DFT results

We ran r2SCAN meta-GGA on Li interstitial at the C core of the vacancy-type Frank partial in SiC (space group P6_3mc, #186) (4H polytype, b = 1/4[0001], u = ⟨11-20⟩, stacking-fault plane (0001), lowest-energy core model found, linear defect density 1 per 12.3 Å) and found that its distance from Li to its nearest atom (at the core, charge 0) is 1.90 Å, its Löwdin charge of Li (at the core, charge 0) is 0.77 e, its Hirshfeld moment of Li (at the core, charge 0) is 0.01 μB, its distance of its best site from the core's centre (charge 0) is 1.2 Å and its excess Voronoi volume of its best site in the clean core (charge 0) is -2.5 %. When interstitial lithium at the 30° Shockley partial with an phosphorus core in InP (space group F-43m, #216) (Burgers vector 1/6⟨112⟩, line along ⟨110⟩, glide plane (111), core structure: glide set, with its core atoms paired along the line, one defect per 16.7 Å of line) is calculated with r2SCAN meta-GGA, the distance from Li to its nearest atom (in the bulk, charge +1) is 2.54 Å and the Löwdin charge of Li (in the bulk, charge +1) is 0.75 e.